Computed values

When diffusion of the Al vacancy along the Σ5 (310)[001] symmetric tilt grain boundary in CsCl-type IrAl is calculated with DFT (r2SCAN) (remark: not checked against measurements), the segregation energy from the same defect in bulk IrAl (negative if bound) is 0.46 eV.